First-principles data

Task: estimate the ωB97M-V//ωB97X-D3(BJ) result for the gas-phase abstraction Co(EtCp)2 + CH3 → Co(cyclo[C(CH2CH2)CHCHCHCH])(EtCp) + CH4 (remark: this method missed its lab check on activation energies).
Answer: ΔH‡(298 K) relative to separated reactants on the triplet surface 51.7 kJ mol⁻¹

Task: estimate the ωB97M-V//ωB97X-D3(BJ) result for the gas-phase protolysis Ni(CH2CHCH2)Cp + H2O2 → Ni(OOH)Cp + CH3CHCH2 (remark: this method missed its lab check on activation energies; part of the path wasn't followed, so the barrier may be higher).
Answer: ΔH‡ (298 K, singlet path, vs. separated reactants) 60.8 kJ mol⁻¹

Task: estimate the PW6B95-D3(BJ)//ωB97X-D3(BJ) result for the gas-phase protolysis Ir(MeCp)(chd) + HBr → Ir(chd)Br + MeCpH (MeCpH: 1-methylcyclopentadiene, chd: 1,3-cyclohexadiene) (remark: the same calculation in ωB97M-V missed its lab check on activation energies).
Answer: ΔH‡ (298 K, singlet path, vs. separated reactants) 86.2 kJ mol⁻¹

Q: What does ωB97M-V//ωB97X-D3(BJ) give for the gas-phase ligand exchange Ni(CH2CHCH2)Cp + SiH(CH3)3 → NiHCp + Si(CH2CHCH2)(CH3)3 (remark: not checked against measurements; part of the path wasn't followed, so the barrier may be higher)?
A: The ΔH‡ (298 K, singlet path, vs. separated reactants) is 99.7 kJ mol⁻¹.

Q: What does PW6B95-D3(BJ)//ωB97X-D3(BJ) give for the gas-phase formation of Ru(NH$_2$)$_2$F$_3$ and HF from Ru(NH$_2$)F$_4$ and NH$_3$ by protonolysis (remark: the same calculation in ωB97M-V missed its lab check on activation energies)?
A: The enthalpy of the doublet transition state relative to the separated reactants at 298 K is -34.9 kJ mol⁻¹.

Task: estimate the PW6B95-D3(BJ)//ωB97X-D3(BJ) result for the gas-phase formation of Si(CH$_3$)$_3$(OCH$_2$CH$_3$) and CH$_4$ from Si(CH$_3$)$_4$ and CH$_3$CH$_2$OH by protonolysis (remark: the same calculation in ωB97M-V missed its lab check on activation energies).
Answer: ΔH‡ (298 K, singlet path, vs. separated reactants) 187.6 kJ mol⁻¹

Task: estimate the ωB97M-V//ωB97X-D3(BJ) result for the gas-phase formation of Mo(NH$_2$)$_2$F$_4$ and HF from Mo(NH$_2$)F$_5$ and NH$_3$ by protonolysis (remark: this method missed its lab check on activation energies).
Answer: ΔH‡ (298 K, singlet path, vs. separated reactants) 35.9 kJ mol⁻¹

Q: What does r2SCAN-D4//ωB97X-D3(BJ) give for the gas-phase reaction of the precursor Rh(hfac)(CO)$_2$ with the co-reactant H$_2$O, giving RhH(hfac)(OH)(CO)$_2$ by oxidative addition (hfac: hexafluoroacetylacetonate) (remark: the same calculation in ωB97M-V missed its lab check on activation energies)?
A: The ΔH‡ (298 K, singlet path, vs. separated reactants) is 149.8 kJ mol⁻¹.

Q: What does CCSD(T)//ωB97X-D3(BJ) (ωB97X-V for some structures) give for the gas-phase formation of WH$_2$(O)Cl$_2$ and HCl from WH(O)Cl$_3$ and H$_2$ by protonolysis (remark: the same calculation in ωB97M-V missed its lab check on activation energies; its basis overbinds saddles with such heavy atoms, so the barrier is probably too low)?
A: The ΔH‡ (298 K, singlet path, vs. separated reactants) is 110.2 kJ mol⁻¹.

Task: estimate the PBE0-D3(BJ)//ωB97X-D3(BJ) result for the vapor-phase ligand metathesis of BBr$_2$CH$_3$ with Al(CH$_3$)$_3$ giving BBr(CH$_3$)$_2$ and Al(CH$_3$)$_2$Br (remark: not checked against measurements).
Answer: ΔH‡ (298 K, singlet path, vs. separated reactants) -15.1 kJ mol⁻¹

Q: What does CCSD(T)//ωB97X-D3(BJ) give for the gas-phase formation of In(CH$_3$)$_2$(PH$_2$) and CH$_4$ from In(CH$_3$)$_3$ and PH$_3$ by protonolysis (remark: the same calculation in ωB97M-V missed its lab check on activation energies; its basis overbinds saddles with such heavy atoms, so the barrier is probably too low)?
A: The ΔH‡ (298 K, singlet path, vs. separated reactants) is 107.6 kJ mol⁻¹.

Task: estimate the ωB97M-V//ωB97X-D3(BJ) result for the gas-phase abstraction Rh(EtCp)(chd) + Br → Rh(cyclo[C(CHCH3)CHCHCHCH])(chd) + HBr (chd: 1,3-cyclohexadiene) (remark: this method missed its lab check on activation energies; the saddle lies below the separated products).
Answer: enthalpy of the doublet transition state relative to the separated reactants at 298 K -7.7 kJ mol⁻¹

Q: What does ωB97M-V//ωB97X-D3(BJ) give for the gas-phase formation of SiI$_4$ and CH$_3$OH from SiI$_3$OCH$_3$ and HI by protonolysis (remark: this method missed its lab check on activation energies)?
A: The ΔH‡ (298 K, singlet path, vs. separated reactants) is 100.4 kJ mol⁻¹.

Q: What does PW6B95-D3(BJ)//ωB97X-D3(BJ) give for the gas-phase protolysis Pt(CH3)(cod)F + HF → Pt(cod)F2 + CH4 (cod: 1,5-cyclooctadiene) (remark: the same calculation in ωB97M-V missed its lab check on activation energies)?
A: The ΔH‡ (298 K, singlet path, vs. separated reactants) is 119.7 kJ mol⁻¹.

Q: What does PW6B95-D3(BJ)//ωB97X-D3(BJ) give for the gas-phase protolysis TaH3Cp2 + N2H4 → TaH3(NH2NH)Cp + CpH (remark: the same calculation in ωB97M-V missed its lab check on activation energies)?
A: The ΔH‡ (298 K, singlet path, vs. separated reactants) is 136.3 kJ mol⁻¹.

Task: estimate the r2SCAN-D4//ωB97X-D3(BJ) result for the gas-phase formation of Hf(PH$_2$)F$_3$ and HF from HfF$_4$ and PH$_3$ by protonolysis (remark: the same calculation in ωB97M-V missed its lab check on activation energies; the saddle lies below the separated products).
Answer: ΔH‡ (298 K, singlet path, vs. separated reactants) 123.2 kJ mol⁻¹

Task: estimate the r2SCAN-D4//ωB97X-D3(BJ) result for the gas-phase ligand exchange SiH2I2 + SiH(CH3)3 → SiH3I + SiI(CH3)3 (remark: not checked against measurements; part of the path wasn't followed, so the barrier may be higher).
Answer: ΔH‡ (298 K, singlet path, vs. separated reactants) 126.1 kJ mol⁻¹

Q: What does CCSD(T)//ωB97X-D3(BJ) give for RuOF$_4$(g) + HN(CH$_3$)$_2$(g) → RuO(N(CH$_3$)$_2$)F$_3$(g) + HF(g) (remark: the same calculation in ωB97M-V missed its lab check on activation energies; its basis overbinds saddles with such heavy atoms, so the barrier is probably too low)?
A: The ΔH‡ (298 K, singlet path, vs. separated reactants) is -78.1 kJ mol⁻¹.

Task: estimate the r2SCAN-D4//ωB97X-D3(BJ) result for the gas-phase abstraction Cu(CH3NC(CH3)NCH3) + Cl → Cu(CH$_3$NC(CH$_2$)NCH$_3$) + HCl (Me-amd: N,N'-dimethylacetamidinate) (remark: the same calculation in ωB97M-V missed its lab check on activation energies; the saddle lies below the separated products).
Answer: enthalpy of the doublet transition state relative to the separated reactants at 298 K -67.3 kJ mol⁻¹

Task: estimate the r2SCAN-D4//ωB97X-D3(BJ) result for the abstraction reaction WO$_2$Cl$_2$ + GeH$_3$ → WO$_2$Cl + GeH$_3$Cl in the gas phase (remark: the same calculation in ωB97M-V missed its lab check on activation energies; the saddle lies below the separated products; strong spin-orbit coupling is left out).
Answer: enthalpy of the doublet transition state relative to the separated reactants at 298 K 16.9 kJ mol⁻¹

Task: estimate the PBE0-D3(BJ)//ωB97X-D3(BJ) result for the gas-phase abstraction Co(EtCp)2 + H → Co(cyclo[C(CHCH3)CHCHCHCH])(EtCp) + H2 (remark: the same calculation in ωB97M-V missed its lab check on activation energies).
Answer: ΔH‡(298 K) relative to separated reactants on the triplet surface -1.0 kJ mol⁻¹

Task: estimate the ωB97M-V//ωB97X-D3(BJ) result for the gas-phase protolysis RuOF4 + HBr → RuOBrF3 + HF (remark: this method missed its lab check on activation energies; part of the path wasn't followed, so the barrier may be higher).
Answer: ΔH‡ (298 K, singlet path, vs. separated reactants) 41.6 kJ mol⁻¹

Task: estimate the r2SCAN-D4//ωB97X-D3(BJ) result for the gas-phase oxidative addition RhCl3 + H2O → RhH(OH)Cl3 (remark: the same calculation in ωB97M-V missed its lab check on activation energies; a ground state's spin is unsure).
Answer: ΔH‡(298 K) relative to separated reactants on the triplet surface 51.2 kJ mol⁻¹

Task: estimate the CCSD(T)//ωB97X-D3(BJ) result for the gas-phase formation of WO(NH$_2$)$_4$ and HCl from WO(NH$_2$)$_3$Cl and NH$_3$ by protonolysis (remark: the same calculation in ωB97M-V missed its lab check on activation energies; the saddle lies below the separated products; its basis overbinds saddles with such heavy atoms, so the barrier is probably too low).
Answer: ΔH‡ (298 K, singlet path, vs. separated reactants) 69.1 kJ mol⁻¹

Task: estimate the PW6B95-D3(BJ)//ωB97X-D3(BJ) result for the gas-phase protolysis WO(CH3O)F3 + CH3OH → WO(CH3O)2F2 + HF (remark: the same calculation in ωB97M-V missed its lab check on activation energies; the saddle lies below the separated products).
Answer: ΔH‡ (298 K, singlet path, vs. separated reactants) -6.6 kJ mol⁻¹

Task: estimate the PW6B95-D3(BJ)//ωB97X-D3(BJ) result for the gas-phase oxidative addition Mo(EtCp)2 + H2O → MoH(EtCp)2(OH) (remark: the same calculation in ωB97M-V missed its lab check on activation energies).
Answer: ΔH‡ (298 K, singlet path, vs. separated reactants) 44.4 kJ mol⁻¹

Q: What does PW6B95-D3(BJ)//ωB97X-D3(BJ) give for the vapor-phase ligand metathesis of SiH$_2$Br$_2$ with AlH$_3$ giving SiH$_3$Br and AlH$_2$Br (remark: not checked against measurements)?
A: The ΔH‡ (298 K, singlet path, vs. separated reactants) is -12.2 kJ mol⁻¹.

Task: estimate the PBE0-D3(BJ)//ωB97X-D3(BJ) result for the gas-phase ligand exchange SiBr3CH3 + Al(CH3)3 → SiBr2(CH3)2 + Al(CH3)2Br (remark: not checked against measurements).
Answer: ΔH‡ (298 K, singlet path, vs. separated reactants) 68.0 kJ mol⁻¹

Task: estimate the ωB97M-V//ωB97X-D3(BJ) result for the gas-phase abstraction Al(CH3)2Cl + CF3 → Al(CH2)(CH3)Cl + CHF3 (remark: this method missed its lab check on activation energies).
Answer: enthalpy of the doublet transition state relative to the separated reactants at 298 K 30.3 kJ mol⁻¹

Task: estimate the ωB97M-V//ωB97X-D3(BJ) result for the gas-phase abstraction Cu(Me-amd) + O → Cu(CH3NC(CH2)NCH3) + OH (Me-amd: N,N'-dimethylacetamidinate) (remark: this method missed its lab check on activation energies; the saddle lies below the separated products).
Answer: ΔH‡(298 K) relative to separated reactants on the triplet surface -107.7 kJ mol⁻¹

Q: What does ωB97M-V//ωB97X-D3(BJ) give for the abstraction reaction Al(C$_2$H$_5$)$_3$ + CF$_3$ → Al(CH$_3$CH)(C$_2$H$_5$)$_2$ + CHF$_3$ in the gas phase (remark: this method missed its lab check on activation energies)?
A: The enthalpy of the doublet transition state relative to the separated reactants at 298 K is 12.3 kJ mol⁻¹.

Task: estimate the PW6B95-D3(BJ)//ωB97X-D3(BJ) result for the gas-phase protolysis Mo((CH3)3CN)2(N(CH3)2)2 + CH3CH(CH3)OH → Mo(CH3CH(CH3)O)((CH3)3CN)2(N(CH3)2) + HN(CH3)2 (remark: the same calculation in ωB97M-V missed its lab check on activation energies).
Answer: ΔH‡ (298 K, singlet path, vs. separated reactants) 4.3 kJ mol⁻¹